## Ga₂AuLa₅ (I4/mcm)
r²SCAN results
zz component of the Ga electric-field-gradient tensor in its principal axis system: 1.25 ×10²¹ V/m²
asymmetry parameter η of the Ga EFG tensor: 0.58
absolute value of eQV_zz/h at the gallium nucleus: 5.19 MHz
highest NQR transition frequency for Ga: 2.74 MHz

## HfAg₂BaS₄ (I222)
r²SCAN+rVV10 results
zz component of the Ag electric-field-gradient tensor in its principal axis system: -14.7 ×10²¹ V/m²
asymmetry parameter η of the Ag EFG tensor: 0.37
zz component of the Ba electric-field-gradient tensor in its principal axis system: -3.75 ×10²¹ V/m²
asymmetry parameter η of the Ba EFG tensor: 0.81
absolute value of eQV_zz/h at the barium nucleus: 21.4 MHz
highest NQR transition frequency for Ba: 11.8 MHz

## SrMgAuGe2 (I-4m2)
r²SCAN results
zz component of the Sr electric-field-gradient tensor in its principal axis system: 1.31 ×10²¹ V/m²
asymmetry parameter η of the Sr EFG tensor: 0.00
absolute value of eQV_zz/h at the strontium nucleus: 9.66 MHz
highest NQR transition frequency for Sr: 1.61 MHz
zz component of the Mg electric-field-gradient tensor in its principal axis system: -0.87 ×10²¹ V/m²
asymmetry parameter η of the Mg EFG tensor: 0.00

## YPt2Ge2 (C2/m)
r²SCAN results
zz component of the Y electric-field-gradient tensor in its principal axis system: -6.67 ×10²¹ V/m²
asymmetry parameter η of the Y EFG tensor: 0.87
zz component of the Ge electric-field-gradient tensor in its principal axis system: 6.94 ×10²¹ V/m²
asymmetry parameter η of the Ge EFG tensor: 0.64
absolute value of eQV_zz/h at the germanium nucleus: 32.9 MHz
highest NQR transition frequency for Ge: 5.29 MHz

## Hf2FeZn (P4/mmm)
r²SCAN results
zz component of the Hf electric-field-gradient tensor in its principal axis system: 12.4 ×10²¹ V/m²
asymmetry parameter η of the Hf EFG tensor: 0.73
absolute value of eQV_zz/h at the hafnium nucleus: 1014 MHz
highest NQR transition frequency for Hf: 205 MHz
zz component of the Fe electric-field-gradient tensor in its principal axis system: -0.38 ×10²¹ V/m²
asymmetry parameter η of the Fe EFG tensor: 0.00

## ordered Zr₀.₅Ti₀.₅Ga₃ (P4/mmm)
r²SCAN results
zz component of the Zr electric-field-gradient tensor in its principal axis system: 0.93 ×10²¹ V/m²
asymmetry parameter η of the Zr EFG tensor: 0.00
absolute value of eQV_zz/h at the zirconium nucleus: 3.96 MHz
highest NQR transition frequency for Zr: 1.19 MHz
zz component of the Ti electric-field-gradient tensor in its principal axis system: -0.44 ×10²¹ V/m²
asymmetry parameter η of the Ti EFG tensor: 0.00

## Mg2Ni3Al (R-3m)
r²SCAN results
zz component of the Mg electric-field-gradient tensor in its principal axis system: -0.23 ×10²¹ V/m²
asymmetry parameter η of the Mg EFG tensor: 0.00
absolute value of eQV_zz/h at the magnesium nucleus: 1.11 MHz
highest NQR transition frequency for Mg: 0.333 MHz
zz component of the Ni electric-field-gradient tensor in its principal axis system: -5.08 ×10²¹ V/m²
asymmetry parameter η of the Ni EFG tensor: 0.60

## Pt₅Fe₂Mn (Cmmm)
r²SCAN results
zz component of the Mn electric-field-gradient tensor in its principal axis system: 3.00 ×10²¹ V/m²
asymmetry parameter η of the Mn EFG tensor: 0.71
absolute value of eQV_zz/h at the manganese nucleus: 24.0 MHz
highest NQR transition frequency for Mn: 6.65 MHz
zz component of the Fe electric-field-gradient tensor in its principal axis system: 1.69 ×10²¹ V/m²
asymmetry parameter η of the Fe EFG tensor: 0.07

## KSn (I41/acd)
r²SCAN results
zz component of the Sn electric-field-gradient tensor in its principal axis system: -5.48 ×10²¹ V/m²
asymmetry parameter η of the Sn EFG tensor: 0.72

## Lu₅Ge₃C (P6₃/mcm)
r²SCAN results
zz component of the Ge electric-field-gradient tensor in its principal axis system: 9.45 ×10²¹ V/m²
asymmetry parameter η of the Ge EFG tensor: 0.21
absolute value of eQV_zz/h at the germanium nucleus: 44.8 MHz
highest NQR transition frequency for Ge: 7.44 MHz
zz component of the C electric-field-gradient tensor in its principal axis system: -1.02 ×10²¹ V/m²
asymmetry parameter η of the C EFG tensor: 0.00

## ZnSr₂P₂ (Cmc2₁)
r²SCAN+rVV10 results
zz component of the Zn electric-field-gradient tensor in its principal axis system: 3.77 ×10²¹ V/m²
asymmetry parameter η of the Zn EFG tensor: 0.91
absolute value of eQV_zz/h at the zinc nucleus: 11.1 MHz
highest NQR transition frequency for Zn: 2.98 MHz

## Ga₂GeO₄ (Ama2)
r²SCAN results
zz component of the Ga electric-field-gradient tensor in its principal axis system: -6.47 ×10²¹ V/m²
asymmetry parameter η of the Ga EFG tensor: 0.59
absolute value of eQV_zz/h at the gallium nucleus: 26.7 MHz
highest NQR transition frequency for Ga: 14.1 MHz
zz component of the Ge electric-field-gradient tensor in its principal axis system: -18.2 ×10²¹ V/m²
asymmetry parameter η of the Ge EFG tensor: 0.18